First-principles data

With r²SCAN on HSE06 geometries, we obtain for F on O's site next to a vacancy of Ga in β-Ga2O3 in C2/m (charge 0, spin 1, on the Ga site with 4 O at a mean 1.84 Å and the O site with 3 Ga at a mean 1.91 Å, about C1 symmetry, nucleus: Ga with 4 O at 1.83 to 1.86 Å, 6.23 Å from the atom with the most spin) (remark: the isotropic part lacks core polarization; in a test radical the isotropic part was over 25% off the all-electron value) an isotropic ⁶⁹Ga hyperfine coupling a of -28.3 MHz and an axial ⁶⁹Ga hyperfine coupling b (A∥ = a + 2b) of 0.71 MHz.
With DD-PBE0 on HSE06 geometries, we obtain for an iron interstitial defect neighboring gallium at a substitutional site in Si (charge +1, spin 2, about Cs symmetry, nucleus: Ga with 4 Si at 2.34 to 2.49 Å and 1 Fe at 2.43 Å, part of the defect, 2.43 Å from the atom with the most spin) (remark: the isotropic part lacks core polarization) an isotropic ⁶⁹Ga hyperfine coupling a of -14.7 MHz and an axial ⁶⁹Ga hyperfine coupling b (A∥ = a + 2b) of -4.96 MHz.
Calculations on a titanium interstitial defect in gallium nitride (GaN) (charge +2, spin 1, about C3v symmetry, nucleus: Ga with 4 N at 1.94 to 1.97 Å, 4.08 Å from the atom with the most spin, mean of 3 alike) with HSE06 hybrid DFT (remark: the isotropic part lacks core polarization) yield an isotropic ⁶⁹Ga hyperfine coupling a of -6.26 MHz and an axial ⁶⁹Ga hyperfine coupling b (A∥ = a + 2b) of -0.39 MHz.
With DD-PBE0 on HSE06 geometries, we obtain for the gallium vacancy in gallium arsenide (GaAs) (charge -2, spin 1/2, about C3v symmetry, nucleus: Ga with 4 As at 2.44 to 2.49 Å, 5.97 Å from the atom with the most spin, mean of 3 alike) (remark: sensitive to the k-mesh; the isotropic part lacks core polarization) an isotropic ⁶⁹Ga hyperfine coupling a of 29.1 MHz and an axial ⁶⁹Ga hyperfine coupling b (A∥ = a + 2b) of 4.83 MHz.